Simulation summary

| Crystal | Space group | Method | ΔH_f [eV atom⁻¹] | measured |
|---|---|---|---|---|
| hexagonal pentatitanium trisilicide | - | r²SCAN | -0.80 | formation enthalpy -579.8 kJ/mol (298 K) |
| ZrIn3 | #139 | r²SCAN | -0.34 | - |
| TlLa4Te3 | #139 | r²SCAN+rVV10 | -1.55 | - |
| zirconium molybdate | #15 | HSE | -2.35 | - |
| Al23B50 | #2 | r²SCAN | -0.07 | - |
| Mg4Rh7As6 | #229 | r²SCAN | -0.70 | - |
| HfZrN | Pmn21 | r²SCAN | -1.38 | - |
| CdMoN2 | P63mc | r²SCANh | -0.15 | - |